crystal  space group  system  method  remark  result
reaction Cu(dmap)2* → Cu(CH3N(CH3)CH2C(CH3)O)(dmap)* + H* on Al-terminated θ-CuAl2(001) precovered with 5.5 CH3 per nm²  -  1.83 nm² cell, dmap: 1-dimethylamino-2-propoxide  rev-vdW-DF2  this method missed its lab check on clean surfaces' barriers; the surface itself rearranges; the layer rearranges into a higher form than its reference, and a lower one may exist; it binds differently on the clean surface  ΔE_TS relative to the clean surface (gas-phase reference for both) 1.63 eV
monoclinic HfO2  P21/c  Si on Hf's site next to a vacancy of O, charge +1, spin 1/2, on the O site with 3 Hf at a mean 2.08 Å, about C1 symmetry, nucleus: Hf with 7 O at 2.02 to 2.36 Å, 3.46 Å from the atom with the most spin  HSE06  this charge is never the stable one  local spin population from Voronoi analysis 0.003 electrons; atomic d spin population ρ_d (PAW sphere) 0.002 electrons
PdP3  Im-3  crystal structure from r2SCAN  LAK + Boltzmann transport with a constant mean free path  the same calculation in r2SCAN missed its lab check  ordinary R_H (295 K, B → 0) 5.28 ×10⁻¹⁰ m³/C
Ir  Fm-3m  free-standing (111) nanofilm (thickness 1.11 nm), 5 atomic planes, ordered array of 7.8 Cl adatoms per nm² on the upper surface  r²SCAN  this method missed its lab check on elements' work functions  mean work function φ (upper and lower surfaces) 5.68 eV